At the AM05 level, the (010) SrCa3Zn surface [Cm] (d_slab = 8.2 Å) shows a density of states within about 0.2 eV of the Fermi level of 0.966 states/eV per atom.

According to PBEsol, the (010) PtNi2 surface [C2/m] (d_slab = 7.3 Å) has a mean distance to the nearest neighbour of 2.495 Å, a distance between the film's outermost nuclei of 5.501 Å and a shortest distance between two atoms of 2.485 Å.

According to r2SCAN, neutral hydrogen at an interstitial site (H_i) in CrIr2Zn [P4/mmm] (32 atoms per supercell) has a density of states within about 0.4 eV of the Fermi level of 0.647 states/eV per atom.

At the r2SCAN level, the (11-20) RhTeS2 surface [R-3m] (d_slab = 8.8 Å) shows a work function of 4.89 eV.

According to r2SCAN, the (100) La3Pt3Ni surface [Imm2] (d_slab = 8.1 Å) has a surface energy of 1.11 J/m².

At the evGW0@r2SCAN level, Cu2ZnSiSe4 [Pmn21] shows a calculated widest gap near the Fermi level of 1.246 eV and a calculated gap between filled and empty levels of 1.246 eV. In the lab, it shows a band gap of 2.2 eV (wurtz-stannite, indirect, E parallel to c, extrapolated to 0 K).

At the r2SCAN level, the (11-20) MgO surface [P63mc] (d_slab = 4.9 Å) shows an electron affinity of 2.26 eV. In experiments on MgO (Fm-3m), the electron affinity is 1 eV.

According to CAM-B3LYP, manganese-site chromium (Cr_Mn) in Li2MnSnSe4 [I-4] (on 1 of 4 sublattice sites) has a calculated widest gap near the Fermi level of 4.779 eV, a calculated gap between filled and empty levels of 4.779 eV, a net spin moment of the cell of 1 μB and a largest spin moment on one atom of 4.513 μB. Measurements on undoped Li2MnSnSe4 (orthorhombic) find a band gap of 2.03 eV.

According to optB88-vdW, the (10-10) MnIr3Al2 surface [P-3m1] (d_slab = 14.7 Å) has a density of states within about 0.2 eV of the Fermi level of 0.521 states/eV per atom, a spin polarisation near the Fermi level of 29.81 % and a largest spin moment on one atom of 3.413 μB.

According to r2SCAN, a neutral zirconium-on-iodine antisite (Zr_I) (3-fold site) in Zr6BI12 [R-3] (pure-element reservoirs, 38-atom supercell) has a defect formation energy of 4.96 eV.

According to HSE06, tellurium-site bismuth (Bi_Te) (site 6 of 7) in ScGeSb3Te7 [P3m1] (on 1 of 28 sublattice sites) has a calculated widest gap near the Fermi level of 0.414 eV and a calculated gap between filled and empty levels of 0.000 eV.

At the LDA level, a neutral nickel-on-antimony antisite (Ni_Sb) (site 3 of 3) in MgLa2Ni3Sb4 [P-4m2] (pure-element reservoirs, 30-atom supercell) (remark: doubtful: it includes the strain energy of another functional's geometry) shows a defect formation energy of 2.23 eV.

According to r2SCAN, a neutral vacant iridium site (Va_Ir) in V6IrAl [Pm-3] (pure-element reservoirs, 32-atom supercell) has a defect formation energy of 5.72 eV.

According to LDA, neutral oxygen at an interstitial site (O_i) in Al2NP [Pmn21] (pure-element reservoirs, 32-atom supercell) (remark: doubtful: it includes the strain energy of another functional's geometry) has a defect formation energy of -3.25 eV.

According to HSE06@PBE, a 2D sheet of ordered GaSe0.5S0.5 [R3m] (3L) has a calculated smallest direct gap of 2.298 eV.

At the PET-MAD-S 1.6 (machine-learned potential) level, RuPdAs [F-43m] (remark: without LO-TO splitting) shows a top optical phonon of 246 cm⁻¹.

According to r2SCAN+SOC, the (010) V5Ru6Zn surface [Cmmm] (d_slab = 12.6 Å) has a surface energy of 2.85 J/m².

According to mBEEF, a neutral vacant iridium site (Va_Ir) in Ca2IrB [R3m] (pure-element reservoirs, 28-atom supercell) (remark: doubtful: it includes the strain energy of another functional's geometry) has a defect formation energy of 2.05 eV.

At the LDA level, CoTe [P4/nmm] shows a density of states within about 0.4 eV of the Fermi level of 0.992 states/eV per atom.

At the optB88-vdW level, V4W3 [I4/mmm] shows a density of states within about 0.2 eV of the Fermi level of 0.992 states/eV per atom.

According to r2SCAN, lanthanum-site strontium (Sr_La) in Na2LaBiTe4 [P2/m] (on 1 of 4 sublattice sites) has a substitution energy of 1.65 eV.

At the LDA+SOC level, the (100) CeRh2Ge2 surface [I4/mmm] (d_slab = 6.2 Å) shows a density of states within about 0.2 eV of the Fermi level of 2.360 states/eV per atom, a largest spin moment on one atom of 0.746 μB and a largest orbital moment on one atom, in size of 0.974 μB.

At the PET-OMat-S (machine-learned potential) level, the (100) Rh2Ge surface [Pnma] (d_slab = 8.1 Å) shows a surface energy of 1.72 J/m².

At the HSE06 level, a thin (10-10)-oriented layer of La6In2Sb (roughly 8 angstroms thick, using the ordered phase's crystallographic axes, outermost indium atoms replaced by zinc) shows a calculated band gap of 0.00 eV.